w-Al$_{0.67}$Sc$_{0.33}$N:La with La at 16.7% of cation sites ((0001)-oriented film at +2% biaxial strain, single Al$_{24}$Sc$_{16}$La$_{8}$N$_{48}$ special quasirandom structure, monodomain) was studied in r2SCAN+rVV10 (remark: not checked against measurements), where its elastic constant C11 equals 201 GPa, its elastic constant C12 equals 117 GPa, its elastic constant C13 equals 111 GPa, its elastic constant C33 equals 178 GPa and its elastic constant C44 equals 81 GPa.

Within LDA, w-Al$_{0.75}$Sc$_{0.25}$N:In with In at 2.08% of cation sites (zero pressure, one Al$_{35}$Sc$_{12}$InN$_{48}$ SQS, single-domain state) (remark: not checked against measurements) is found to have an elastic constant C11 of 323 GPa, an elastic constant C12 of 153 GPa, an elastic constant C13 of 135 GPa, an elastic constant C33 of 236 GPa and an elastic constant C44 of 100 GPa.

Pca2₁ HfO$_{2}$ with 12.5% Sc on cation sites, compensated by vacancies on 3.12% of O sites (one Hf$_{28}$Sc$_{4}$O$_{62}$ quasi-random supercell as a single-domain (111) film, equibiaxial strain of -2%, Voigt axes set with 1 on the long axis and 3 on the polarization vector counted from the fluorite structure) was studied in LDA (remark: not checked against measurements), where its elastic constant C11 equals 412 GPa, its elastic constant C22 equals 423 GPa, its elastic constant C33 equals 407 GPa, its elastic constant C23 equals 153 GPa, its elastic constant C13 equals 140 GPa and its elastic constant C12 equals 185 GPa.

polar orthorhombic (Pca21) HfO2 with Sn on 6.25% of the cation sites and uncompensated vacancies on 3.12% of the O sites (stress-free, one quasi-random Hf30Sn2O62 cell, single domain, axis 1 the long one and 3 along the polarization as counted from fluorite) was studied in HSE06 (remark: not checked against measurements), where its elastic constant C11 equals 330 GPa, its elastic constant C22 equals 371 GPa, its elastic constant C33 equals 371 GPa, its elastic constant C23 equals 117 GPa, its elastic constant C13 equals 89 GPa and its elastic constant C12 equals 114 GPa.